We ran PBEsol on Fe2Co4InSi (iron cobalt indium silicide) (#166) and found that its ΔHf is -0.18 eV atom⁻¹.

We ran MACE-MPA-0 (machine-learned potential) on ordered Si0.125Ge0.875 (#215) and found that its ΔHf is 0.00 eV atom⁻¹.

We ran rSCAN on tetragonal copper(I) tetraiodomercurate(II) (remark: doubtful: it includes the strain energy of another functional's geometry) and found that its ΔHf is -0.42 eV atom⁻¹.

When ordered Al1.5Ga0.5O3 (#146) is calculated with LDA (remark: doubtful: it includes the strain energy of another functional's geometry), the ΔHf is -3.07 eV atom⁻¹.

We ran SCAN on ordered Nb0.5Ta0.5B (#123) (remark: doubtful: it includes the strain energy of another functional's geometry) and found that its ΔHf is -0.64 eV atom⁻¹.

We ran r2SCAN+SOC on PbSnS2 (lead tin sulfide) (#227) (remark: doubtful: it includes the strain energy of another functional's geometry) and found that its ΔHf is -0.48 eV atom⁻¹.

When Pb2BiTaO6 (lead bismuth tantalum oxide) (#148) is calculated with LDA, the ΔHf is -2.10 eV atom⁻¹.

When AuCdGe8 (gold cadmium germanide) (#65) is calculated with PET-OMat-S (machine-learned potential), the ΔHf is 0.16 eV atom⁻¹.